First-principles data

TiNiSi₂ (P4/mmm), under biaxial strain of +2% in the (001) plane
functional: r²SCAN
near-Fermi-level density of states (DOS, window half-width ≈ 0.2 eV): 0.425 states/eV per atom
avg. Fermi velocity vF: 4.722 10⁵ m/s

LiSrVF6 (P-31c)
functional: PBE+U
highest spin magnetic moment among all atomic sites: 1.890 μ_B